DFT results

praseodymium gallate in R-3c, #167; DD-RSH-CAM (remark: 4f levels left out); theoretical lowest direct band-to-band transition energy minus band gap in DD-RSH-CAM: 0.05 eV